First-principles data

## Al₅CuRu₄ [P6̄m2, hexagonal]
r²SCAN+SOC results
near-Fermi-level density of states (DOS, window half-width ≈ 0.2 eV): 0.435 states/eV per atom

## GeRuSn [F4̄3m, cubic]
HISS results
near-Fermi-level density of states (DOS, window half-width ≈ 0.2 eV): 0.616 states/eV per atom
Fermi velocity averaged over the Fermi surface: 6.681 10⁵ m/s

## Ga₂Sc [P6/mmm, hexagonal]
HSE06 hybrid DFT results
near-Fermi-level density of states (DOS, window half-width ≈ 0.2 eV): 0.340 states/eV per atom
Fermi velocity averaged over the Fermi surface: 6.224 10⁵ m/s

## Al₄Ge₂LaNi [R3̄m, rhombohedral], -1% (0001) biaxial strain
r²SCAN+rVV10 results
near-Fermi-level density of states (DOS, window half-width ≈ 0.2 eV): 0.193 states/eV per atom
E_strain: 2.400 meV/atom
mean biaxial stress (tension positive): -2.073 GPa

## AlCaGaSr [F4̄3m, cubic]
DFT (PBEsol) results
near-Fermi-level density of states (DOS, window half-width ≈ 0.2 eV): 0.548 states/eV per atom
Fermi velocity averaged over the Fermi surface: 5.247 10⁵ m/s
Hill shear modulus: 23.54 GPa
E_VRH: 58.08 GPa
elastic stiffness c11: 51.05 GPa
elastic stiffness c12: 28.99 GPa

## PbGe [Imm2]
DFT (PBEsol) results
near-Fermi-level density of states (DOS, window half-width ≈ 0.2 eV): 0.238 states/eV per atom

## Pd₃Pt [P6̄m2, hexagonal]
DFT (PBEsol) results
near-Fermi-level density of states (DOS, window half-width ≈ 0.2 eV): 2.166 states/eV per atom
Fermi velocity averaged over the Fermi surface: 2.540 10⁵ m/s
free-carrier plasma energy averaged over all directions: 6.148 eV
ħω_p,ab: 6.624 eV
Drude plasma frequency for light polarized along c: 5.061 eV
direction-averaged ρλ: 4.521 10⁻¹⁶ Ω m²

## InTi₃ [P4/mmm, tetragonal]
r2SCAN meta-GGA results
near-Fermi-level density of states (DOS, window half-width ≈ 0.2 eV): 1.282 states/eV per atom
Fermi velocity averaged over the Fermi surface: 2.471 10⁵ m/s
free-carrier plasma energy averaged over all directions: 3.702 eV
ħω_p,ab: 4.262 eV
Drude plasma frequency for light polarized along c: 2.187 eV
direction-averaged ρλ: 10.57 10⁻¹⁶ Ω m²

## AlBaMgSn₂ [I4̄m2, tetragonal]
HSE06 hybrid DFT results
near-Fermi-level density of states (DOS, window half-width ≈ 0.2 eV): 0.386 states/eV per atom

## Au8Sn [I4/mmm], on the lattice of Pt8Sn
r²SCAN+rVV10 results
remark: doubtful
near-Fermi-level density of states (DOS, window half-width ≈ 0.2 eV): 0.245 states/eV per atom

## HfNTa [Pmn2₁, orthorhombic]
rev-vdW-DF2 results
near-Fermi-level density of states (DOS, window half-width ≈ 0.2 eV): 0.264 states/eV per atom

## ordered ScSi₀.₅Ge₀.₅ [Amm2, orthorhombic], shear strain of +1.12% between the [010] and [001] directions
OFR2 results
near-Fermi-level density of states (DOS, window half-width ≈ 0.2 eV): 0.492 states/eV per atom
Fermi velocity averaged over the Fermi surface: 4.478 10⁵ m/s
E_strain: 0.459 meV/atom
tangential stress: 0.700 GPa

## Pd6Ge2Si [P-62m], on the lattice of Ni6Ge2Si
HSE06 hybrid DFT results
near-Fermi-level density of states (DOS, window half-width ≈ 0.2 eV): 0.161 states/eV per atom

## Mg₃SnZn₂ [P4/mmm, tetragonal]
DFT (PBEsol) results
near-Fermi-level density of states (DOS, window half-width ≈ 0.2 eV): 0.373 states/eV per atom

## N₃Sc₂Zr [Immm, orthorhombic], uniaxial strain ε = -1% along [010]
AM05 results
near-Fermi-level density of states (DOS, window half-width ≈ 0.2 eV): 0.188 states/eV per atom

## CoNiCuAl3 [P3m1]
DFT-LDA results
near-Fermi-level density of states (DOS, window half-width ≈ 0.2 eV): 0.411 states/eV per atom

## TaO2 [P-3m1]
rev-vdW-DF2 results
near-Fermi-level density of states (DOS, window half-width ≈ 0.2 eV): 0.696 states/eV per atom
Fermi velocity averaged over the Fermi surface: 3.158 10⁵ m/s

## Li₃Nb₄ [P6/mmm, hexagonal]
AM05 results
remark: doubtful
near-Fermi-level density of states (DOS, window half-width ≈ 0.2 eV): 1.073 states/eV per atom

## Ag₂Ga₂S₃Se [R3m, rhombohedral], using the In₂Ga₂S₃Se cell parameters
BEEF-vdW results
near-Fermi-level density of states (DOS, window half-width ≈ 0.2 eV): 0.465 states/eV per atom

## Ge₂LaSiZn [I4mm, tetragonal]
r²SCAN+SOC results
near-Fermi-level density of states (DOS, window half-width ≈ 0.2 eV): 0.315 states/eV per atom

## tetragonal IrV
OFR2 results
near-Fermi-level density of states (DOS, window half-width ≈ 0.2 eV): 1.072 states/eV per atom
Fermi velocity averaged over the Fermi surface: 4.450 10⁵ m/s

## Cu₂NiTi [P4/nmm, tetragonal]
DFT-LDA results
near-Fermi-level density of states (DOS, window half-width ≈ 0.2 eV): 0.515 states/eV per atom

## AsOsPd [F4̄3m, cubic]
SOGGA results
near-Fermi-level density of states (DOS, window half-width ≈ 0.2 eV): 0.405 states/eV per atom
Fermi velocity averaged over the Fermi surface: 7.614 10⁵ m/s
Hill shear modulus: 87.01 GPa
E_VRH: 232.1 GPa
elastic stiffness c11: 384.6 GPa
elastic stiffness c12: 156.8 GPa

## InMgPt₂ [I4/mmm, tetragonal], +3% biaxial strain in (001), no Poisson relaxation
HSE06 hybrid DFT results
near-Fermi-level density of states (DOS, window half-width ≈ 0.2 eV): 0.298 states/eV per atom
Fermi velocity averaged over the Fermi surface: 9.178 10⁵ m/s
E_strain: 26.90 meV/atom
mean biaxial stress (tension positive): 8.198 GPa

## Ba₂In₃Mg [Cm, monoclinic], P = 1 GPa
rev-vdW-DF2 results
near-Fermi-level density of states (DOS, window half-width ≈ 0.2 eV): 0.530 states/eV per atom

## PbMoF6 [R-3m], on the lattice of BaMoF6
LDA+SOC results
near-Fermi-level density of states (DOS, window half-width ≈ 0.2 eV): 0.951 states/eV per atom
maximum spin magnetic moment on a single atom: 1.627 μB
largest absolute orbital contribution to an atom's magnetic moment: 0.386 μB

## Se₅TeZr₃ [P31m, trigonal], using the Ti₃TeSe₅ cell parameters
r2SCAN meta-GGA results
near-Fermi-level density of states (DOS, window half-width ≈ 0.2 eV): 0.187 states/eV per atom

## F₄Nb [I4/mmm, tetragonal], uniaxial strain ε = +2% along [100]
r²SCAN+rVV10+SOC results
near-Fermi-level density of states (DOS, window half-width ≈ 0.2 eV): 0.386 states/eV per atom
E_strain: 4.422 meV/atom
longitudinal stress in uniaxial tension (+) or compression (−): 5.572 GPa

## AlHfPt [P6₃/mmc, hexagonal]
AM05 results
near-Fermi-level density of states (DOS, window half-width ≈ 0.2 eV): 0.767 states/eV per atom

## fluorite-type Al₂Pt
DFT (PBEsol) results
near-Fermi-level density of states (DOS, window half-width ≈ 0.2 eV): 0.395 states/eV per atom
Fermi velocity averaged over the Fermi surface: 9.903 10⁵ m/s

## Mg₂PtSi [P6₃/mmc, hexagonal]
DFT (PBEsol) results
near-Fermi-level density of states (DOS, window half-width ≈ 0.2 eV): 0.258 states/eV per atom

## NbRuRhPt [Pmmm], on the lattice of MoRuRhPt
r2SCAN meta-GGA results
near-Fermi-level density of states (DOS, window half-width ≈ 0.2 eV): 0.466 states/eV per atom
Fermi velocity averaged over the Fermi surface: 5.744 10⁵ m/s
free-carrier plasma energy averaged over all directions: 5.646 eV
direction-averaged ρλ: 10.27 10⁻¹⁶ Ω m²